First-principles data

When the reaction Ru(tmm)(CO)3 → C7H5O3Ru* + H* (by C-H scission, and then H2O leaves to the gas; Ru(tmm)(CO)3 = tricarbonyl(trimethylenemethane)ruthenium) at a full inhibitor layer of aniline (bound by aniline + OH* → C6H6N* + H2O; 3.6 per nm²), less one molecule per cell, on wurtzite-type CoO(0001) surface with a bridging OH coverage of 5.7 nm⁻² (model of the native oxide of Co) (1.40 nm² slab cell, gas phase at 10 Pa) is calculated with transition-state theory on optB88-vdW//r2SCAN+rVV10 (remark: not checked against measurements; an unconfirmed saddle; other bonds change too; this method nearly closes the oxide's gap; with estimated vibrations), the log10 of the net rate per site in s⁻¹ at 150 °C, for this reaction in the absence of competing ones is -6.7, the log10 of the net rate per site in s⁻¹ at 250 °C, for this reaction in the absence of competing ones is -5.1 and the log10 of the net rate per site in s⁻¹ at 350 °C, for this reaction in the absence of competing ones is -4.4.
We ran transition-state theory on rev-vdW-DF2//r2SCAN+rVV10 on the reaction MoCl5 → MoCl4* + Cl* at a full inhibitor layer of 1,3-diisopropylimidazol-2-ylidene (bound by IiPr → C9H15N2* + ½ H2; 2.0 per nm²) on clean (110) facet of Mo (1.54 nm² slab cell, gas phase at 10 Pa) (remark: not checked against measurements; each molecule is taken to wait as the bound ion; from a constrained structure, not a true saddle; the reference layer relaxed to a lower form; with estimated vibrations) and found that its log10 of the reverse rate constant in s⁻¹ at 400 °C is 11.5.
We ran transition-state theory on optB88-vdW//r2SCAN+rVV10 on the reaction O-H* + Hf(NEtMe)4 → O-Hf(NEtMe)3* + HNEtMe (Hf(NEtMe)4 = tetrakis(ethylmethylamido)hafnium) at a full inhibitor layer of ethanol (bound by EtOH + OH* → C2H5O* + H2O; 5.9 per nm²) on amorphous HfO2 with 6.7 OH/nm² (1.19 nm² slab cell, gas phase at 10 Pa) (remark: not checked against measurements; a lower path may exist; crowded by its periodic images; from a constrained structure, not a true saddle; one patch of a glass that a learned potential made; the final products' energy is unknown; with estimated vibrations) and found that its log10 of the net rate per site in s⁻¹ at 150 °C, for this reaction in the absence of competing ones is -58.0, its log10 of the net rate per site in s⁻¹ at 250 °C, for this reaction in the absence of competing ones is -48.3 and its log10 of the net rate per site in s⁻¹ at 350 °C, for this reaction in the absence of competing ones is -41.7.
We ran optB88-vdW//r2SCAN+rVV10 on tetrakis(dimethylamido)hafnium adsorbed on TiN(111), with a full layer of F in the places of the next N (0.93 nm² cell) (remark: not checked against measurements) and found that its energy change on adsorption of the intact molecule (negative if bound) is -0.93 eV.
We ran HSE06-D3(BJ)//r2SCAN+rVV10 on the reaction O-[C3H9Si]* + HfCl4 → O-HfCl3* + [C3H9Si]Cl at a full inhibitor layer of (dimethylamino)trimethylsilane (bound by SiMe3(NMe2) + H* → SiC3H9* + C2H7N; 2.3 per nm²), less one molecule per cell, on hydroxylated rutile SnO2(110), with 4.7 terminal OH and 4.7 bridging OH per nm² (1.29 nm² cell) (remark: not checked against measurements; sensitive to the slab's thickness) and found that its ΔE_rxn (separated reactants → adsorbed products) is -1.13 eV and its reaction energy between isolated reactants and isolated products is -0.73 eV.
When tetrakis(dimethylamido)hafnium adsorbed on a full inhibitor layer of aniline (bound by aniline → C6H6N* + ½ H2; 3.7 per nm²) on clean (110) facet of Cu (supercell area of 1.08 nm²) is calculated with r2SCAN+rVV10 (remark: not checked against measurements), the energy change on adsorption of the intact molecule (negative if bound) is -0.79 eV.
We ran transition-state theory on r2SCAN+rVV10 on the reaction C2H2N3* + H2O → triazole + OH* at a full inhibitor layer of 1,2,4-triazole (bound by triazole + NH2* → C2H2N3* + NH3; 3.4 per nm²) on amorphous Si3N4, surface groups: 4.3 NH2/nm² + 4.3 NH/nm² (1.16 nm² slab cell, gas phase at 10 Pa) (remark: this method missed its lab check on layers' densities and losses; its edge-sharing tetrahedra may be unusually reactive; one patch of a glass that a learned potential made; the slab has a lower form) and found that its Arrhenius desorption energy E_des of the gaseous product, T = 250 °C is 0.92 eV, its log10 of the attempt frequency for desorption of the volatile product in s⁻¹ at 250 °C is 16.7 and its log10 k in s⁻¹ for the product desorption step at 250 °C is 7.9.
We ran transition-state theory on r2SCAN+rVV10 on MoO2Br2 adsorbed on a full inhibitor layer of (dimethylamino)trimethylsilane (bound by SiMe3(NMe2) → SiC5H14N* + ½ H2; 2.0 per nm²) on clean (110) facet of W (supercell area of 1.48 nm²) (remark: not checked against measurements; with estimated vibrations) and found that its Arrhenius activation energy of molecular desorption at 400 °C is 4.60 eV, its log10 of the frequency factor for molecular desorption in s⁻¹ at 400 °C is 19.1, its 250 °C rate constant for desorption as the intact molecule, as log10(k/s⁻¹) is -25.2, its 400 °C rate constant for desorption as the intact molecule, as log10(k/s⁻¹) is -15.3 and its 550 °C rate constant for desorption as the intact molecule, as log10(k/s⁻¹) is -9.1.
When the reaction MoH2(C5H5)* + H2 → MoH3* + CpH on methylated amorphous SiO2 (a model of SiOCH), with 2.8 Si-CH3 and 1.4 OH per nm², carrying the product of O-H* + MoCp2H2 → O-MoH2(C5H5)* + CpH (supercell area of 1.45 nm²) is calculated with r2SCAN+rVV10 (remark: an unconfirmed saddle; one patch of a glass that a learned potential made; the slab may have a lower form), the lower limit on the imaginary-mode wavenumber at the TS is 696 cm⁻¹ and the zero-point energy of the transition state less that of the separated reactants is 0.14 eV.
We ran r2SCAN+rVV10 on the reaction Si-H* + Hf(OtBu)4 → Si-OtBu* + HfH(OtBu)3 (Hf(OtBu)4 = tetrakis(tert-butoxo)hafnium) on 4H-SiC(0001), with one H on each top Si atom (1.56 nm² cell) (remark: on the hexagonally stacked one of this polytype's two terraces) and found that its Bader net atomic charge of the reacting Si at the saddle point is 2.81 e, its Bader net atomic charge of the reacting H at the saddle point is -0.69 e, its Bader net atomic charge of the reacting Hf at the saddle point is 2.61 e and its Bader net atomic charge of the reacting O at the saddle point is -1.23 e.
We ran r2SCAN+rVV10 on the reaction Ru(acac)3 → C15H20O6Ru* + H* (by C-H scission; Ru(acac)3 = tris(acetylacetonato)ruthenium) at a full inhibitor layer of bis(dimethylamino)dimethylsilane (bound by SiMe2(NMe2)2 → SiC6H17N2* + ½ H2; 1.9 per nm²), less one molecule per cell, on bare Ru(0001) (1.57 nm² cell) (remark: not checked against measurements; the top may be a constrained point on the way into the layer) and found that its transition-state energy relative to the separated reactants is -0.54 eV and its inhibitor-induced shift in transition-state energy (inhibited minus uninhibited surface, each at its best site) is 3.08 eV.
We ran transition-state theory on r2SCAN+rVV10 on the reaction C4H9S* + H2 → BuSH + H* at a full inhibitor layer of butanethiol (bound by BuSH + OH* → C4H9S* + H2O; 3.8 per nm²) on Ru(0001) surface covered by disordered RuO2 with 3.8 OH/nm² (Ru native-oxide model) (1.57 nm² slab cell, gas phase at 10 Pa) (remark: this method missed its lab check on layers' densities and losses; a structure isn't fully relaxed; its electronic state is in doubt; one patch of a glass that a learned potential made; other bonds change too; the loss may only thin the layer) and found that its log10 of the net rate per site in s⁻¹ at 150 °C, for this reaction in the absence of competing ones is -11.2, its log10 of the net rate per site in s⁻¹ at 250 °C, for this reaction in the absence of competing ones is -7.4, its log10 of the net rate per site in s⁻¹ at 350 °C, for this reaction in the absence of competing ones is -4.9 and its log10 of the net rate per site in s⁻¹ at 450 °C, for this reaction in the absence of competing ones is -3.5.
We ran transition-state theory on rev-vdW-DF2//r2SCAN+rVV10 on the reaction MoO2Cl2 → MoO2Cl* + Cl* on Co(0001) surface with a full monolayer of hydrogen adsorbed at fcc sites (0.84 nm² slab cell, gas phase at 10 Pa) (remark: this method missed its lab check on sticking probabilities; an unconfirmed saddle; another reaction may be faster; with estimated vibrations) and found that its Arrhenius activation energy for reaction from the adsorbed state (250 °C) is 1.51 eV, its lg(k/s⁻¹) for the reaction starting from the adsorbed state, 250 °C is -1.6, its log10 of the reverse rate constant in s⁻¹ at 250 °C is 11.4 and its log₁₀ of the forward reaction rate per surface site (s⁻¹) at 250 °C, back reaction ignored is -11.0.
When the reaction C5H14NSi* → CH2* + C4H12NSi* at a full inhibitor layer of (dimethylamino)trimethylsilane (bound by SiMe3(NMe2) → SiC5H14N* + ½ H2; 0.9 per nm²) on bare NiSi(010), in the setting Pnma, whose b is the shortest axis (1.13 nm² cell) is calculated with transition-state theory on r2SCAN+rVV10 (remark: this method missed its lab check on layers' densities and losses; the slab has a lower form; with estimated vibrations), the activation energy of the forward reaction from the local Arrhenius slope at 250 °C is 2.04 eV, the log10 of the forward pre-exponential factor (in s⁻¹) at 250 °C is 13.3, the decadic logarithm of the rate constant for the forward step in s⁻¹ at 250 °C is -6.3 and the log₁₀ of the forward reaction rate per surface site (s⁻¹) at 250 °C, back reaction ignored is -6.3.
We ran HSE06-D3(BJ)//r2SCAN+rVV10 on the reaction Ru(dmbd)(CO)3 → Ru(dmbd)(CO)2* + CO (Ru(dmbd)(CO)3 = tricarbonyl(2,3-dimethylbutadiene)ruthenium) on Si(100)-(2×1), with one OH and one H on each dimer, and every OH on the same side of the row (1.18 nm² cell) (remark: not checked against measurements) and found that its ΔE_rxn (separated reactants → adsorbed products) is 0.69 eV, its reaction energy between isolated reactants and isolated products is 0.80 eV and its by-product desorption energy is 0.12 eV.
When the reaction Ru(tmm)(CO)3 → Ru(tmm)(CO)2* + CO (Ru(tmm)(CO)3 = tricarbonyl(trimethylenemethane)ruthenium) at a full inhibitor layer of butanethiol (bound by BuSH + OH* → C4H9S* + H2O; 5.8 per nm²), less one molecule per cell, on (0001)-oriented hexagonal La2O3 with a hydroxyl-terminated surface carrying 10.0 OH sites per nm² (1.20 nm² slab cell, gas phase at 10 Pa) is calculated with transition-state theory on ωB97M-V//r2SCAN+rVV10 (remark: not checked against measurements; from a constrained structure, not a true saddle; the final products' energy is unknown; the slab has a lower form; the surface has many forms, and lower ones may exist; with estimated vibrations), the log10 of the net rate per site in s⁻¹ at 150 °C, for this reaction in the absence of competing ones is -41.4, the log10 of the net rate per site in s⁻¹ at 250 °C, for this reaction in the absence of competing ones is -33.7 and the log10 of the net rate per site in s⁻¹ at 350 °C, for this reaction in the absence of competing ones is -28.5.
When the initial uptake of (cyclopentadienyl)trimethoxohafnium with no inhibitor on bare Cu(111) versus amorphous HfO2 with 6.7 OH per nm² (precursor at 10 Pa) is calculated with transition-state theory on optB88-vdW//r2SCAN+rVV10 (no better than guessing on published processes) (remark: r2SCAN+rVV10 missed its lab check on sticking probabilities; first steps on ideal surfaces, not a film's selectivity; one patch of a glass that a learned potential made; the limits are for a further step that takes 1 s or no time; this approach missed its lab check on selectivity; uptake on HfO2 may be too high), the lower limit of the common logarithm of the Cu(111)-to-HfO2 uptake-rate ratio at 150 °C is -5.4 and the lower limit of the common logarithm of the Cu(111)-to-HfO2 uptake-rate ratio at 350 °C is -7.3.
When the reaction O-H* + MoCl5 → O-MoCl4* + HCl at a full inhibitor layer of acetic acid (bound by AcOH + OH* → C2H3O2* + H2O; 4.1 per nm²), less one molecule per cell, on a-MoO3 with 4.1 OH/nm² (Mo native oxide model) (1.46 nm² slab cell, gas phase at 10 Pa) is calculated with transition-state theory on optB88-vdW//r2SCAN+rVV10 (remark: not checked against measurements; a structure isn't fully relaxed; from a constrained structure, not a true saddle; one patch of a glass that a learned potential made; the products lie above the transition state; the reference layer relaxed to a lower form; with estimated vibrations), the log10 of the reactive sticking coefficient at 400 °C is -0.7.